DFT results

[rev-vdW-DF2] In2NP (space group P-3m1): N(E) within ~0.2 eV of EF = 0.402 states/eV per atom, avg. Fermi velocity vF = 6.668 10⁵ m/s
[GGA-PBEsol] HfWTi2Si4 (space group Pm), -1% uniaxial strain along [010]: largest Si–ligand distance in the first coordination shell = 2.822 Å, mean strain normal to the load axis = 0.349 %